optB88-vdW//rev-vdW-DF2 gives Ru(acac)2(CO)2 adsorbed on Ru(10-15) precovered with 5.9 NH per nm² (1.69 nm² cell, acac: acetylacetonate) (remark: the same calculation in rev-vdW-DF2 missed its lab check on clean surfaces; an adsorbed state may be short-lived; the search may have missed a lower arrangement of the layer) a coverage-induced change in adsorption energy from the clean surface (positive if weaker) of 1.15 eV.
optB88-vdW//rev-vdW-DF2 predicts that CHOH* on Ir(111) bearing 2.5 pre-adsorbed N,N′-dimethylacetamidinate (Me-amd) ligands per nm² (1.61 nm² cell, Me-amd: N,N'-dimethylacetamidinate) (remark: the same calculation in rev-vdW-DF2 missed its lab check on clean surfaces; the clean surface's cell may differ in width) has a coverage-induced change in adsorption energy from the clean surface (positive if weaker) of 0.19 eV.
RPBE//rev-vdW-DF2 predicts that CHOH(ad) on a Mo(321) slab preloaded with 1.8 acac ligands per nm² (1.67 nm² cell, acac: acetylacetonate) (remark: the same calculation in rev-vdW-DF2 missed its lab check on clean surfaces; the layer has a lower arrangement that the search missed; the clean surface's cell may differ in width) has a coverage-induced change in adsorption energy from the clean surface (positive if weaker) of 0.05 eV.
optB88-vdW//rev-vdW-DF2 gives AlCl3 on Al/Ni-terminated NiAl(110) with 2.4 dmap nm⁻² preadsorbed (1.64 nm² cell, dmap: 1-dimethylamino-2-propoxide) (remark: the same calculation in rev-vdW-DF2 missed its lab check on clean surfaces; the layer has a lower arrangement that the search missed; the clean surface's cell may differ in width) a coverage-induced change in adsorption energy from the clean surface (positive if weaker) of -0.48 eV.
r²SCAN+rVV10//rev-vdW-DF2 gives TaI5 on Si-terminated TaSi2(10-12) with 13.8 H atoms per nm² preadsorbed (1.53 nm² cell) (remark: the same calculation in rev-vdW-DF2 missed its lab check on clean surfaces; an adsorbed state may be short-lived; the clean surface was searched harder than the layer; it binds differently on the clean surface) a coverage-induced change in adsorption energy from the clean surface (positive if weaker) of 1.55 eV.
rev-vdW-DF2 gives SiHCl3 on Si-terminated tetragonal MoSi2(112) with 19.4 preadsorbed Mo atoms per nm² (1.24 nm² cell) (remark: this method missed its lab check on clean surfaces; an adsorbed state may be short-lived; it may split as it lands; it binds differently on the clean surface) a coverage-induced change in adsorption energy from the clean surface (positive if weaker) of -0.77 eV.
RPBE//rev-vdW-DF2 predicts that Si3H8 adsorbate on Co/Si-terminated CoSi(100) with a preadsorbed Me-amd density of 3.2 nm⁻² (1.56 nm² cell, Me-amd: N,N'-dimethylacetamidinate) (remark: the same calculation in rev-vdW-DF2 missed its lab check on clean surfaces; it may split as it lands; an adsorbate has partly split; an adsorbed state may be short-lived; the layer has a lower arrangement that the search missed; the clean surface's cell may differ in width) has a coverage-induced change in adsorption energy from the clean surface (positive if weaker) of 3.08 eV.
r²SCAN+rVV10//rev-vdW-DF2 gives AlI3 adsorbed on Al/Sc-terminated Al3Sc(111) precovered with 2.5 (MeCp) per nm² (2.03 nm² cell) (remark: the same calculation in rev-vdW-DF2 missed its lab check on clean surfaces; the surface itself rearranges; it may split as it lands; may include a further rebuilding of the surface; the clean surface's cell may differ in width) a coverage-induced change in adsorption energy from the clean surface (positive if weaker) of 0.86 eV.
rev-vdW-DF2 predicts that Pt(CH3)3Cp adsorbed on Si-terminated PtSi(011) (axes b < a < c) precovered with 5.7 I per nm² (1.58 nm² cell) (remark: this method missed its lab check on clean surfaces; it binds differently on the clean surface) has a coverage-induced change in adsorption energy from the clean surface (positive if weaker) of 0.40 eV.
rev-vdW-DF2 gives Ru(CO)4 on Cl-precovered (5.1 Cl/nm²) Ru/Si-terminated CsCl-type RuSi(110) (0.97 nm² cell) (remark: this method missed its lab check on clean surfaces; the layer rearranges into a higher form than its reference, and a lower one may exist; it may split as it lands) a coverage-induced change in adsorption energy from the clean surface (positive if weaker) of 0.24 eV.
optB88-vdW//rev-vdW-DF2 predicts that Ni(iPr-dad)2 adsorbed on Ni/Si-terminated NiSi(111) precovered with 2.6 H per nm² (1.54 nm² cell, iPr-dad: 1,4-diisopropyl-1,4-diazabutadiene) (remark: the same calculation in rev-vdW-DF2 missed its lab check on clean surfaces; it binds differently on the clean surface) has a coverage-induced change in adsorption energy from the clean surface (positive if weaker) of 0.48 eV.
r²SCAN+rVV10//rev-vdW-DF2 gives HCHO* on Rh(111) with C5H5 preadsorbed at 1.9 nm⁻² (1.57 nm² cell) (remark: the same calculation in rev-vdW-DF2 missed its lab check on clean surfaces; the slab's lower magnetic state isn't used; the clean surface's cell may differ in width) a coverage-induced change in adsorption energy from the clean surface (positive if weaker) of 0.01 eV.
r²SCAN+rVV10//rev-vdW-DF2 predicts that atomic H adsorbed on Al-terminated θ-CuAl2(001) precovered with 16.4 H per nm² (1.83 nm² cell) (remark: the same calculation in rev-vdW-DF2 missed its lab check on clean surfaces; the surface itself rearranges; may include a further rebuilding of the surface; the clean surface's cell may differ in width) has a coverage-induced change in adsorption energy from the clean surface (positive if weaker) of -0.28 eV.
rev-vdW-DF2 gives Co(CO)(NO) adsorbed on (110)-oriented, Al/Co-terminated CoAl after prior adsorption of 11.0 O atoms per nm² (0.91 nm² cell) (remark: this method missed its lab check on clean surfaces; the surface itself rearranges; a ligand is bound by another atom than usual) a coverage-induced change in adsorption energy from the clean surface (positive if weaker) of 0.91 eV.
optB88-vdW//rev-vdW-DF2 gives adsorbed SiH3SiH2SiH2 on the silicon-terminated (111) surface of CoSi2 already bearing 1.8 PF3 per square nanometer (1.12 nm² cell) (remark: the same calculation in rev-vdW-DF2 missed its lab check on clean surfaces; a pose with a barely broken bond is lower; an adsorbed state may be short-lived) a coverage-induced change in adsorption energy from the clean surface (positive if weaker) of 0.06 eV.
rev-vdW-DF2 predicts that adsorbed TaCl5 on the aluminum-terminated (110) surface of Al3Ta already bearing 5.0 C2H5 per square nanometer (1.4 nm² cell) (remark: this method missed its lab check on clean surfaces; it binds differently on the clean surface) has a coverage-induced change in adsorption energy from the clean surface (positive if weaker) of 1.88 eV.
RPBE//rev-vdW-DF2 gives WO2 adsorbed on Si-terminated tetragonal WSi2(112) precovered with 12.9 O per nm² (1.24 nm² cell) (remark: the same calculation in rev-vdW-DF2 missed its lab check on clean surfaces; the surface itself rearranges; the layer rearranges into a higher form than its reference, and a lower one may exist; may include a further rebuilding of the surface; the clean surface was searched harder than the layer) a coverage-induced change in adsorption energy from the clean surface (positive if weaker) of 1.95 eV.